Crystal & Space group & System & Method & Remark & Result \\
\hline
α-In₂Se₃-type monolayer Al₂SeTe₂ (Te-Al-Se-Al-Te, bottom to top) & - & relaxed from a polar starting structure with the fourfold-coordinated metal at the bottom and the sixfold-coordinated one on top & r2SCAN & not checked against measurements & valence band maximum with respect to the top-surface vacuum level -5.928 eV; E_CBM − E_vac (top side) -4.434 eV \\
Cu at the Σ = 9 (114)[11̄0] symmetric tilt grain boundary in fcc Rh & - & substituted for Rh, areal solute concentration 3.26 atoms/nm² & r2SCAN & - & minimum Cu–Rh separation 2.51 Å; shortest Cu–Cu interatomic distance 2.69 Å; Bader charge on the copper solute 0.19 e; Δδ_n (normal expansion, relative to clean GB) -0.06 Å \\
TiN(100) surface without adsorbates & - & one impact of a neutral 25 eV Cl atom, incidence angle 0°, b = 1.08 Å from the topmost N and b = 1.12 Å from Ti 0.2 Å below the top, T_slab = 0 K, depth below the uppermost host atom, negative above & r2SCAN molecular dynamics & one trajectory, not a mean & depth of the projectile at t = 41.5 fs -0.48 Å; depth of the projectile at t = 63.1 fs -0.92 Å; depth of the projectile at t = 98.7 fs -1.89 Å; depth of the projectile at t = 128.5 fs -2.95 Å; depth of the projectile at t = 144.7 fs -3.45 Å; depth of the projectile at t = 183.3 fs -4.44 Å \\
tantalum metal & Im3̄m & interstitial beryllium diffusion & r2SCAN & - & net atomic charge of Be from Bader analysis, lowest-energy state 0.15 e; μ(Be) in the lowest-energy state 0 Bohr magnetons; defect relaxation volume in the ground state 12.3 Å^3; shortest Be-Ta distance in the lowest-energy state 2.16 Å \\
CaCuSn & Imm2 & r2SCAN-optimized geometry with lattice parameters a < c < b & PBEsol & - & G/A (ballistic) across (001) 0.216 ×10¹⁵ S/m²; G/A (ballistic) across (100) 0.386 ×10¹⁵ S/m²; G/A (ballistic) across (010) 0.224 ×10¹⁵ S/m²; G/A (ballistic) across (110) 0.380 ×10¹⁵ S/m²; G/A (ballistic) across (101) 0.351 ×10¹⁵ S/m²; G/A (ballistic) across (011) 0.220 ×10¹⁵ S/m² \\
3C-SiC(001)-2×1 with H on all other surface sites & - & reaction BH3(g) → BH2* + H* (dissociative adsorption) at the two atoms of one dimer (bare Si and bare Si), 1.52 nm² supercell & RPBE//r2SCAN+rVV10 & r2SCAN+rVV10 missed its lab check on barriers & barrier height referenced to the adsorbed state 0.23 eV; saddle-point energy relative to the separated reactants -1.13 eV; barrier for the reverse reaction 1.66 eV \\
extra Ir atom in amorphous SiO₂ with one OH group per six Si & - & most stable site in each amorphous cell, cell-averaged & PBEsol on r2SCAN geometries & not checked against measurements; the glass is a bond-switching model & (+1/+2) double donor level above the valence band 0.50 eV; (0/+1) donor level above the valence band 2.29 eV; (-1/0) acceptor level above the valence band 3.23 eV \\
H-decorated O vacancy near the interface of amorphous ZrO₂ on amorphous SiO₂ & - & z = 0.3 Å into amorphous ZrO₂, with z = 0 at interface 1 & HSE06 & one site in one model; a lower structure may be missing; the passivant doesn't stay bonded at the defect; includes a wider rearrangement of the stack; not checked against measurements & passivation reaction energy at the midgap Fermi level of amorphous ZrO₂, chemical potential set by H₂ molecules (negative if exothermic) -0.54 eV \\